DFT results

When AuSeTl [Pmma] is calculated with optB86b-vdW, the ρ_calc is 9.61 g/cm^3, the E_hull (compound itself excluded from the hull) is 7 meV/atom and the DOS(E_F) is 0.01 per eV per atom.